Simulation summary

B2NP (P-4m2) by PBEsol+D3(BJ) -> reciprocal of the direction-averaged inverse hole effective mass 0.309 m₀
ZrTi$_{2}$Pt$_{3}$Si$_{3}$ (P3m1) by LDA -> reciprocal of the direction-averaged inverse hole effective mass 0.672 m₀
TiPdGe (F-43m) by PBEsol -> reciprocal of the direction-averaged inverse hole effective mass 0.836 m₀, VRH shear modulus G 55.17 GPa, isotropic Young's modulus in the Voigt–Reuss–Hill (VRH) scheme 147.5 GPa, elastic constant C$_{11}$ 194.8 GPa, elastic constant C$_{12}$ 128.4 GPa
PtS$_{2}$Cl$_{2}$ (C2/m) by vdW-DF3-opt2 (remark: doubtful) -> reciprocal of the direction-averaged inverse hole effective mass 0.940 m₀
MgSnCl$_{6}$ (R-3) by LDA -> reciprocal of the direction-averaged inverse hole effective mass 0.951 m₀
KNaMgTe2 (I-4m2) by r2SCAN -> reciprocal of the direction-averaged inverse hole effective mass 0.771 m₀
AcGaF$_{6}$ (R-3m) by PBEsol (remark: doubtful) -> reciprocal of the direction-averaged inverse hole effective mass 2.608 m₀
In2Ga6Se7S (P3m1) by r2SCAN+D3(BJ) -> reciprocal of the direction-averaged inverse hole effective mass 0.333 m₀
MgHgSi$_{2}$Sb$_{4}$ (I-4) by PBEsol (remark: doubtful: the gap is so narrow that the bands may be inverted) -> reciprocal of the direction-averaged inverse hole effective mass 0.074 m₀
Sr$_{2}$Sc$_{2}$O$_{5}$ (P4/mmm) by r2SCAN+D3(BJ) -> reciprocal of the direction-averaged inverse hole effective mass 1.171 m₀
SrLa2TiO6 (R-3) by r2SCAN -> reciprocal of the direction-averaged inverse hole effective mass 1.567 m₀
YTeCl (P4/nmm) by r2SCAN -> reciprocal of the direction-averaged inverse hole effective mass 0.378 m₀